{"compound": "initially bare amorphous HfO2, then modified (added HCl: 0.8 per nm²)", "system": "recoil ejection of Cl from the surface, kick along the outward normal to the Cl atom, which has 1 Cl-Hf bond to the surface and is outermost, 1.19 nm² cell at 0 K", "method": "r2SCAN molecular dynamics", "remark": "not checked against measurements; a learned potential made the glass", "outward kinetic energy left to the Cl once it has escaped (estimated after a recoil of 6.472 eV) [eV]": 0.41, "outward kinetic energy left to the Cl once it has escaped (estimated after a recoil of 7.993 eV) [eV]": 1.96}